- single S adatom on the Ir(100) surface: transition-state theory on PBEsol with r²SCAN+rVV10's prefactor (remark: the same calculation in r2SCAN+rVV10 missed its lab check on barriers) surface-diffusion hop rate per path, lowest-barrier direction, 25 °C 2.9e-05 s⁻¹, surface-diffusion hop rate per path, lowest-barrier direction, 100 °C 0.080 s⁻¹, surface-diffusion hop rate per path, lowest-barrier direction, 250 °C 660 s⁻¹, surface-diffusion hop rate per path, lowest-barrier direction, 400 °C 97000 s⁻¹
- single Mn atom adsorbed on Pt(111) at a biaxial strain of −1.5%: transition-state theory on PBEsol with r²SCAN+rVV10's prefactor (remark: not checked against measurements; only a scale, as the barrier is under 3 kT) surface-diffusion hop rate per path, lowest-barrier direction, 400 °C 1.9e+11 s⁻¹
- a single Co adatom on Cu(110) under 1.5% of biaxial tension: transition-state theory on PBEsol with r²SCAN+rVV10's prefactor (remark: not checked against measurements; the adatom is metastable, as it's lower once it enters or rearranges the surface) surface-diffusion hop rate per path, lowest-barrier direction, 25 °C 3.9e+06 s⁻¹, surface-diffusion hop rate per path, lowest-barrier direction, 100 °C 5.7e+07 s⁻¹, surface-diffusion hop rate per path, lowest-barrier direction, 250 °C 1.2e+09 s⁻¹, surface-diffusion hop rate per path, lowest-barrier direction, 400 °C 6.7e+09 s⁻¹
- single Ge adatom on the Ta(110) surface: transition-state theory on PBEsol with r²SCAN+rVV10's prefactor (remark: the same calculation in r2SCAN+rVV10 missed its lab check on barriers) surface-diffusion hop rate per path, lowest-barrier direction, 25 °C 250 s⁻¹, surface-diffusion hop rate per path, lowest-barrier direction, 100 °C 29000 s⁻¹, surface-diffusion hop rate per path, lowest-barrier direction, 250 °C 6.3e+06 s⁻¹, surface-diffusion hop rate per path, lowest-barrier direction, 400 °C 1.3e+08 s⁻¹
- single Ti atom adsorbed on V(110): transition-state theory on PBEsol (remark: the same calculation in r2SCAN+rVV10 missed its lab check on barriers; only a scale, as the barrier is under 3 kT) surface-diffusion hop rate per path, lowest-barrier direction, 250 °C 3.6e+11 s⁻¹, surface-diffusion hop rate per path, lowest-barrier direction, 400 °C 6.1e+11 s⁻¹
- a single Au adatom on monolayer MoTe2: transition-state theory on rev-vdW-DF2 with r²SCAN+rVV10's prefactor (remark: the same calculation in r2SCAN+rVV10 missed its lab check on barriers; only a scale, as the barrier is under 3 kT) surface-diffusion hop rate per path, lowest-barrier direction, 400 °C 1.3e+11 s⁻¹
- single Zn adatom on the Fe(100) surface: transition-state theory on RPBE (remark: the same calculation in r2SCAN+rVV10 missed its lab check on barriers) surface-diffusion hop rate per path, lowest-barrier direction, 25 °C 2.8e+08 s⁻¹, surface-diffusion hop rate per path, lowest-barrier direction, 100 °C 2.2e+09 s⁻¹, surface-diffusion hop rate per path, lowest-barrier direction, 250 °C 2.3e+10 s⁻¹, surface-diffusion hop rate per path, lowest-barrier direction, 400 °C 8.5e+10 s⁻¹
- single adsorbed Rh atom on Rh(111) surface-alloyed with Mn to 25% of the top layer: transition-state theory on RPBE with PBEsol's prefactor (remark: not checked against measurements; the program warned about an electronic state; the added element's arrangement is assumed) surface-diffusion hop rate per path, lowest-barrier direction, 25 °C 2.7e+09 s⁻¹, surface-diffusion hop rate per path, lowest-barrier direction, 100 °C 9.9e+09 s⁻¹, surface-diffusion hop rate per path, lowest-barrier direction, 250 °C 4.4e+10 s⁻¹
- single Y adatom on the Ag(111) surface: transition-state theory on PBEsol with r²SCAN+rVV10's prefactor (remark: the same calculation in r2SCAN+rVV10 missed its lab check on barriers; only a scale, as the barrier is under 3 kT) surface-diffusion hop rate per path, lowest-barrier direction, 25 °C 5.5e+11 s⁻¹, surface-diffusion hop rate per path, lowest-barrier direction, 100 °C 6.7e+11 s⁻¹, surface-diffusion hop rate per path, lowest-barrier direction, 250 °C 8.6e+11 s⁻¹, surface-diffusion hop rate per path, lowest-barrier direction, 400 °C 9.8e+11 s⁻¹
- isolated Ti atom adsorbed on the basal plane of single-layer 1T-ZrS2: transition-state theory on rev-vdW-DF2 with r²SCAN+rVV10's prefactor (remark: the same calculation in r2SCAN+rVV10 missed its lab check on barriers; assumes that the spin changes freely along the path) surface-diffusion hop rate per path, lowest-barrier direction, 25 °C 4.2e-07 s⁻¹, surface-diffusion hop rate per path, lowest-barrier direction, 100 °C 0.0031 s⁻¹, surface-diffusion hop rate per path, lowest-barrier direction, 250 °C 78 s⁻¹, surface-diffusion hop rate per path, lowest-barrier direction, 400 °C 22000 s⁻¹
- single Co adatom on the Ru(0001) surface whose outermost layer is one-quarter Sb: transition-state theory on r²SCAN+rVV10 with PBEsol's prefactor (remark: not checked against measurements; the slab's magnetism may be an artefact; the added element's arrangement is assumed) surface-diffusion hop rate per path, lowest-barrier direction, 25 °C 47 s⁻¹, surface-diffusion hop rate per path, lowest-barrier direction, 100 °C 6900 s⁻¹, surface-diffusion hop rate per path, lowest-barrier direction, 250 °C 2e+06 s⁻¹, surface-diffusion hop rate per path, lowest-barrier direction, 400 °C 4.6e+07 s⁻¹
- a single Ti adatom on monolayer WS2 under 1.5% of biaxial tension: transition-state theory on HSE06//r²SCAN+rVV10 with r²SCAN+rVV10's prefactor (remark: the same calculation in r2SCAN+rVV10 missed its lab check on barriers) surface-diffusion hop rate per path, lowest-barrier direction, 25 °C 570000 s⁻¹, surface-diffusion hop rate per path, lowest-barrier direction, 100 °C 1.7e+07 s⁻¹, surface-diffusion hop rate per path, lowest-barrier direction, 250 °C 8.5e+08 s⁻¹, surface-diffusion hop rate per path, lowest-barrier direction, 400 °C 7.4e+09 s⁻¹
- a single In adatom on Si(100)-(2×1), with one Cl on each dimer atom: transition-state theory on PBEsol with r²SCAN+rVV10's prefactor (remark: the same calculation in r2SCAN+rVV10 missed its lab check on barriers) surface-diffusion hop rate per path, lowest-barrier direction, 25 °C 27000 s⁻¹, surface-diffusion hop rate per path, lowest-barrier direction, 100 °C 880000 s⁻¹, surface-diffusion hop rate per path, lowest-barrier direction, 250 °C 4.6e+07 s⁻¹, surface-diffusion hop rate per path, lowest-barrier direction, 400 °C 4.1e+08 s⁻¹
- isolated Ru adatom on single-layer MoSe2: transition-state theory on HSE06//r²SCAN+rVV10 (remark: the same calculation in r2SCAN+rVV10 missed its lab check on barriers; the prefactor is assumed, and may be tenfold off) surface-diffusion hop rate per path, lowest-barrier direction, 25 °C 0.014 s⁻¹, surface-diffusion hop rate per path, lowest-barrier direction, 100 °C 15 s⁻¹, surface-diffusion hop rate per path, lowest-barrier direction, 250 °C 48000 s⁻¹, surface-diffusion hop rate per path, lowest-barrier direction, 400 °C 4.5e+06 s⁻¹
- a single In adatom on bare wurtzite ZnO(10-10): transition-state theory on HSE06//r²SCAN+rVV10 with r²SCAN+rVV10's prefactor (remark: the same calculation in r2SCAN+rVV10 missed its lab check on barriers; the program warned about an electronic state; only a scale, as the barrier is under 3 kT) surface-diffusion hop rate per path, lowest-barrier direction, 250 °C 9.6e+10 s⁻¹, surface-diffusion hop rate per path, lowest-barrier direction, 400 °C 1.8e+11 s⁻¹
- single Na adatom on fully H-passivated 4H-SiC(0001), one H on every outermost Si atom: transition-state theory on HSE06//r²SCAN+rVV10 with r²SCAN+rVV10's prefactor (remark: the same calculation in r2SCAN+rVV10 missed its lab check on barriers; the program warned about an electronic state; may depend on the cell and k-mesh; only a scale, as the barrier is under 3 kT) surface-diffusion hop rate per path, lowest-barrier direction, 25 °C 1.3e+12 s⁻¹, surface-diffusion hop rate per path, lowest-barrier direction, 100 °C 1.5e+12 s⁻¹, surface-diffusion hop rate per path, lowest-barrier direction, 250 °C 1.7e+12 s⁻¹, surface-diffusion hop rate per path, lowest-barrier direction, 400 °C 1.8e+12 s⁻¹
- single In adatom on the Au(100) surface: transition-state theory on RPBE with r²SCAN+rVV10's prefactor (remark: the same calculation in r2SCAN+rVV10 missed its lab check on barriers) surface-diffusion hop rate per path, lowest-barrier direction, 25 °C 5.7e+07 s⁻¹, surface-diffusion hop rate per path, lowest-barrier direction, 100 °C 4.9e+08 s⁻¹, surface-diffusion hop rate per path, lowest-barrier direction, 250 °C 5.8e+09 s⁻¹, surface-diffusion hop rate per path, lowest-barrier direction, 400 °C 2.3e+10 s⁻¹
- single Co adatom on the Al(111) surface whose outermost layer is one-quarter Ge: transition-state theory on r²SCAN+rVV10 (remark: not checked against measurements; the adatom is metastable, as it's lower once it enters or rearranges the surface; functionals disagree on its spin; the added element's arrangement is assumed) surface-diffusion hop rate per path, lowest-barrier direction, 25 °C 4.3e+08 s⁻¹, surface-diffusion hop rate per path, lowest-barrier direction, 100 °C 2.9e+09 s⁻¹, surface-diffusion hop rate per path, lowest-barrier direction, 250 °C 2.6e+10 s⁻¹, surface-diffusion hop rate per path, lowest-barrier direction, 400 °C 8.8e+10 s⁻¹
- a single Mg adatom on bare TaC(100): transition-state theory on rev-vdW-DF2 with r²SCAN+rVV10's prefactor (remark: the same calculation in r2SCAN+rVV10 missed its lab check on barriers) surface-diffusion hop rate per path, lowest-barrier direction, 25 °C 1.5e+09 s⁻¹, surface-diffusion hop rate per path, lowest-barrier direction, 100 °C 6.6e+09 s⁻¹, surface-diffusion hop rate per path, lowest-barrier direction, 250 °C 3.5e+10 s⁻¹, surface-diffusion hop rate per path, lowest-barrier direction, 400 °C 8.9e+10 s⁻¹
- single Bi atom adsorbed on clean InP(110): transition-state theory on HSE06//r²SCAN+rVV10 with r²SCAN+rVV10's prefactor (remark: the same calculation in r2SCAN+rVV10 missed its lab check on barriers) surface-diffusion hop rate per path, lowest-barrier direction, 25 °C 1.9e+06 s⁻¹, surface-diffusion hop rate per path, lowest-barrier direction, 100 °C 2.9e+07 s⁻¹, surface-diffusion hop rate per path, lowest-barrier direction, 250 °C 6.6e+08 s⁻¹, surface-diffusion hop rate per path, lowest-barrier direction, 400 °C 3.7e+09 s⁻¹
- a single Si adatom on W(211): transition-state theory on r²SCAN+rVV10 with PBEsol's prefactor (remark: this method missed its lab check on barriers; the program warned about an electronic state; the slab's magnetism may be an artefact) surface-diffusion hop rate per path, lowest-barrier direction, 25 °C 56 s⁻¹, surface-diffusion hop rate per path, lowest-barrier direction, 100 °C 8900 s⁻¹, surface-diffusion hop rate per path, lowest-barrier direction, 250 °C 2.9e+06 s⁻¹, surface-diffusion hop rate per path, lowest-barrier direction, 400 °C 7.1e+07 s⁻¹
- a single Os adatom on monolayer WSe2: transition-state theory on r²SCAN+rVV10 (remark: this method missed its lab check on barriers; the adatom is metastable, as it's lower once it enters or rearranges the surface; assumes that the spin changes freely along the path) surface-diffusion hop rate per path, lowest-barrier direction, 25 °C 3.3e-05 s⁻¹, surface-diffusion hop rate per path, lowest-barrier direction, 100 °C 0.13 s⁻¹, surface-diffusion hop rate per path, lowest-barrier direction, 250 °C 1600 s⁻¹, surface-diffusion hop rate per path, lowest-barrier direction, 400 °C 290000 s⁻¹
- a single Zn adatom on Pd(100): transition-state theory on RPBE with PBEsol's prefactor (remark: the same calculation in r2SCAN+rVV10 missed its lab check on barriers; the slab's magnetism may be an artefact) surface-diffusion hop rate per path, lowest-barrier direction, 25 °C 210 s⁻¹, surface-diffusion hop rate per path, lowest-barrier direction, 100 °C 25000 s⁻¹, surface-diffusion hop rate per path, lowest-barrier direction, 250 °C 5.8e+06 s⁻¹, surface-diffusion hop rate per path, lowest-barrier direction, 400 °C 1.2e+08 s⁻¹
- single S atom adsorbed on clean ZrN(100): transition-state theory on r²SCAN+rVV10 (remark: this method missed its lab check on barriers; the program warned about an electronic state) surface-diffusion hop rate per path, lowest-barrier direction, 25 °C 9.2e+08 s⁻¹, surface-diffusion hop rate per path, lowest-barrier direction, 100 °C 5.4e+09 s⁻¹, surface-diffusion hop rate per path, lowest-barrier direction, 250 °C 4e+10 s⁻¹, surface-diffusion hop rate per path, lowest-barrier direction, 400 °C 1.2e+11 s⁻¹
- single Cr atom adsorbed on clean GaN(10-10): transition-state theory on PBEsol with r²SCAN+rVV10's prefactor (remark: the same calculation in r2SCAN+rVV10 missed its lab check on barriers; the adatom is metastable, as it's lower once it enters or rearranges the surface; assumes that the spin changes freely along the path; the prefactor is assumed, and may be tenfold off) surface-diffusion hop rate per path, lowest-barrier direction, 25 °C 8.6e+06 s⁻¹, surface-diffusion hop rate per path, lowest-barrier direction, 100 °C 1.4e+08 s⁻¹, surface-diffusion hop rate per path, lowest-barrier direction, 250 °C 3.3e+09 s⁻¹, surface-diffusion hop rate per path, lowest-barrier direction, 400 °C 1.9e+10 s⁻¹